First-principles data

AgAu$_3$Ca$_2$Ge$_2$S$_8$ in P2 by r2SCAN -> formation energy -0.78 eV per atom
BiO$_3$Y in R3c, Sb incorporated on the Bi sublattice, on 1 of 6 sublattice sites by r2SCAN -> substitution energy -0.02 eV